Formula & Space group & Method & Result \\
\hline
LaY$_{3}$Cu$_{4}$ & #123 & r2SCAN & La 5d orbital occupancy per atom 2.6; E$_{F}$-referenced center of mass of the occupied La 5d partial DOS -2.00 eV; La 4f orbital occupancy per atom 0.2; E$_{F}$-referenced center of mass of the occupied La 4f partial DOS -1.45 eV; Y 4d orbital occupancy per atom 2.2; E$_{F}$-referenced center of mass of the occupied Y 4d partial DOS -1.94 eV \\
Li$_{5}$H$_{4}$F & #166 & r2SCAN & H 1s orbital occupancy per atom 1.6; H 1s-band center vs. VBM (occupied states) -1.71 eV; F 2p orbital occupancy per atom 5.8; F 2p-band center vs. VBM (occupied states) -5.14 eV \\
Sr$_{2}$Pd$_{6}$BiP & #59 & r2SCAN & Pd 4d orbital occupancy per atom 9.4; E$_{F}$-referenced center of mass of the occupied Pd 4d partial DOS -2.86 eV; Bi 6s orbital occupancy per atom 1.7; E$_{F}$-referenced center of mass of the occupied Bi 6s partial DOS -11.60 eV; Bi 6p orbital occupancy per atom 3.8; E$_{F}$-referenced center of mass of the occupied Bi 6p partial DOS -3.07 eV \\
C$_{11}$H$_{16}$N$_{3}$O$_{8}$P & #2 & r2SCAN+rVV10 & C 2p orbital occupancy per atom 2.9; C 2p-band center vs. VBM (occupied states) -4.84 eV; H 1s orbital occupancy per atom 0.6; H 1s-band center vs. VBM (occupied states) -4.97 eV; P 3p orbital occupancy per atom 1.9; P 3p-band center vs. VBM (occupied states) -4.23 eV \\
K$_{2}$Zr$_{3}$OF$_{12}$ & #166 & r2SCAN & K 3p orbital occupancy per atom 6.0; K 3p-band center vs. VBM (occupied states) -9.33 eV; Zr 4d orbital occupancy per atom 1.5; Zr 4d-band center vs. VBM (occupied states) -3.07 eV; O 2p orbital occupancy per atom 4.9; O 2p-band center vs. VBM (occupied states) -0.90 eV \\
Ni$_{2}$Rh$_{4}$IrPt & #123 & r2SCAN & Ni 3d orbital occupancy per atom 8.7; E$_{F}$-referenced center of mass of the occupied Ni 3d partial DOS -2.17 eV; Rh 4d orbital occupancy per atom 8.2; E$_{F}$-referenced center of mass of the occupied Rh 4d partial DOS -3.06 eV; Ir 5d orbital occupancy per atom 7.8; E$_{F}$-referenced center of mass of the occupied Ir 5d partial DOS -3.65 eV \\
Ba$_{2}$YSn$_{2}$F$_{11}$ & #145 & r2SCAN & Ba 5p orbital occupancy per atom 5.9; Ba 5p-band center vs. VBM (occupied states) -10.87 eV; Y 4d orbital occupancy per atom 1.0; Y 4d-band center vs. VBM (occupied states) -4.38 eV; Sn 5s orbital occupancy per atom 1.6; Sn 5s-band center vs. VBM (occupied states) -3.40 eV \\
PdB$_{2}$S$_{4}$O$_{16}$ & #2 & r2SCAN+rVV10 & Pd 4d orbital occupancy per atom 8.5; Pd 4d-band center vs. VBM (occupied states) -1.38 eV; B 2p orbital occupancy per atom 1.0; B 2p-band center vs. VBM (occupied states) -8.78 eV; S 3p orbital occupancy per atom 1.2; S 3p-band center vs. VBM (occupied states) -7.79 eV \\
cubic Pb2ScTaO6 & Fm-3m & r2SCAN & Ta 5d orbital occupancy per atom 2.3; Ta 5d-band center vs. VBM (occupied states) -3.71 eV; O 2p orbital occupancy per atom 4.9; O 2p-band center vs. VBM (occupied states) -2.10 eV \\
Pd$_{5}$Au$_{4}$In & #123 & r2SCAN & Pd 4d orbital occupancy per atom 9.4; E$_{F}$-referenced center of mass of the occupied Pd 4d partial DOS -2.35 eV; Au 5d orbital occupancy per atom 9.7; E$_{F}$-referenced center of mass of the occupied Au 5d partial DOS -3.80 eV; In 5s orbital occupancy per atom 1.0; E$_{F}$-referenced center of mass of the occupied In 5s partial DOS -6.72 eV \\
RhPdZnSn & #119 & r2SCAN & Sn 5s orbital occupancy per atom 1.4; E$_{F}$-referenced center of mass of the occupied Sn 5s partial DOS -8.85 eV; Sn 5p orbital occupancy per atom 2.9; E$_{F}$-referenced center of mass of the occupied Sn 5p partial DOS -4.49 eV \\
Cu2RhSe4 & P2/m & r2SCAN & Cu 3d orbital occupancy per atom 9.7; E$_{F}$-referenced center of mass of the occupied Cu 3d partial DOS -2.54 eV; Rh 4d orbital occupancy per atom 8.0; E$_{F}$-referenced center of mass of the occupied Rh 4d partial DOS -2.79 eV; Se 4p orbital occupancy per atom 4.4; E$_{F}$-referenced center of mass of the occupied Se 4p partial DOS -3.82 eV \\